DFT results

With PBEsol, we obtain for the (10-10) surface of AuPd2InSn2 in P-3m1 (4.0 Å film) a D(E) averaged from about 0.2 eV below to about 0.2 eV above EF of 0.548 states/eV per atom.

Calculations on a two-dimensional structure of 1T-TaTe₂ in P-3m1 (N = 4 layers) with rVV10 yield a D(E) averaged from about 0.2 eV below to about 0.2 eV above EF of 0.656 states/eV per atom.

With HISS, we obtain for Cr₅V₄ in I4/mmm a D(E) averaged from about 0.2 eV below to about 0.2 eV above EF of 0.597 states/eV per atom.

Calculations on the (100) surface of Sc5Al3 in I4/mmm (4.3 Å film) with PBEsol yield a D(E) averaged from about 0.2 eV below to about 0.2 eV above EF of 1.651 states/eV per atom.

Calculations on the (100) surface of Au2CuIn in I4/mmm (8.3 Å film) with r2SCAN yield a D(E) averaged from about 0.2 eV below to about 0.2 eV above EF of 0.309 states/eV per atom.

With HSE06, we obtain for the C₅HfTa₄ (001) surface in I4/m (8.9 Å slab) (remark: doubtful) a D(E) averaged from about 0.2 eV below to about 0.2 eV above EF of 0.247 states/eV per atom.

Calculations on the NiRuScSi₂ (100) surface in I-4m2 (11.5 Å slab) with HSE12s yield a D(E) averaged from about 0.2 eV below to about 0.2 eV above EF of 0.343 states/eV per atom.

Calculations on the (010) surface of TiIrGe in Pnma (5.9 Å film) with PBEsol yield a D(E) averaged from about 0.2 eV below to about 0.2 eV above EF of 0.717 states/eV per atom.

Calculations on the FeTi₂ (110) surface in I4/mmm (10.4 Å slab) with PBEsol yield a D(E) averaged from about 0.2 eV below to about 0.2 eV above EF of 0.926 states/eV per atom.

With PBEsol, we obtain for NpCl4 in I41/amd (remark: doubtful) a D(E) averaged from about 0.2 eV below to about 0.2 eV above EF of 1.439 states/eV per atom and a spin polarization near the Fermi level of 100 %.

Calculations on AgIn₄ in I4/mmm with SCAN+rVV10 (remark: doubtful) yield a D(E) averaged from about 0.2 eV below to about 0.2 eV above EF of 0.360 states/eV per atom.

With BEEF-vdW, we obtain for B₄Nb₃ in Immm a D(E) averaged from about 0.2 eV below to about 0.2 eV above EF of 0.299 states/eV per atom.

With optB88-vdW, we obtain for the BaGeNi (100) surface in Pnma (5.9 Å slab) a D(E) averaged from about 0.2 eV below to about 0.2 eV above EF of 0.769 states/eV per atom.

With HSE06, we obtain for ZrAg5 in P4/mmm a D(E) averaged from about 0.2 eV below to about 0.2 eV above EF of 0.469 states/eV per atom.

Calculations on the (100) surface of BaAu2SnSb in I-4m2 (4.7 Å film) with LDA yield a D(E) averaged from about 0.2 eV below to about 0.2 eV above EF of 0.661 states/eV per atom.

Calculations on the CrFeSi₂Y (100) surface in I-4m2 (7.7 Å slab) with r2SCAN yield a D(E) averaged from about 0.2 eV below to about 0.2 eV above EF of 0.546 states/eV per atom, a spin polarization near the Fermi level of 9.71 % and a maximum local spin moment of 3.385 μ_B.

With GAM, we obtain for the (010) surface of Au9Sn in C2/m (8.3 Å film) a D(E) averaged from about 0.2 eV below to about 0.2 eV above EF of 0.316 states/eV per atom.

Calculations on the CoMo₂Ni₂Si₄ (11-20) surface in P-3m1 (3.8 Å slab) with PBEsol yield a D(E) averaged from about 0.2 eV below to about 0.2 eV above EF of 0.947 states/eV per atom.

With HSE06, we obtain for the (010) surface of Ti5Sb in Cmmm (6.5 Å film) a D(E) averaged from about 0.2 eV below to about 0.2 eV above EF of 1.610 states/eV per atom.

With r2SCAN, we obtain for the As₂Sc₃Se (010) surface in Immm (10.8 Å slab) a D(E) averaged from about 0.2 eV below to about 0.2 eV above EF of 0.278 states/eV per atom.

Calculations on the MnRh₃Ti₄ (110) surface in P4/mmm (6.3 Å slab) with PBEsol yield a D(E) averaged from about 0.2 eV below to about 0.2 eV above EF of 1.044 states/eV per atom.

With PBEsol, we obtain for the Ga₄ScV₂ (101) surface in I4/mmm (4.0 Å slab) a D(E) averaged from about 0.2 eV below to about 0.2 eV above EF of 0.968 states/eV per atom.

Calculations on the (100) surface of Ta3W2Mo in P2/m (5.6 Å film) with r²SCAN+SOC yield a D(E) averaged from about 0.2 eV below to about 0.2 eV above EF of 0.930 states/eV per atom.

With vdW-DF2, we obtain for Bi₄Sc₅Se in I4/mmm a D(E) averaged from about 0.2 eV below to about 0.2 eV above EF of 0.334 states/eV per atom.